Within PBEsol, a neutral In-site vacancy (next to 1 N) in In$_{6}$NPSb$_{4}$ (space group Pmm2) (periodic cell with 24 atoms) is found to have an electronic density of states near the Fermi level (within about 0.4 eV) of 0.361 states/eV per atom.
Within PBEsol, Mn replacing Cu in CoNi$_{2}$Cu (space group P4/mmm) (1 of 8 replaced) is found to have a ΔE$_{sub}$ of -0.12 eV.